formula, case, theory, remark, CBM depth below vacuum [eV]
Sn4S5Se3, "sheet, +2.4% biaxial strain in its plane", PBEsol, doubtful, 5.31
In3GaSe3S, "two-dimensional structure, isotropic in-plane strain of -0.75%", LDA, doubtful, 4.77